Ti3Si0.714Ge0.286C2 in P63/mmc, random solid solution by r2SCAN meta-GGA → mean nearest-neighbor Ti–Si bond distance 2.71 Å, mean nearest-neighbor Ti–Ge bond distance 2.72 Å, average first-neighbour Si–Si interatomic distance 3.05 Å, mean nearest-neighbor Si–Ge bond distance 3.10 Å, average first-neighbour Ge–Ge interatomic distance 3.09 Å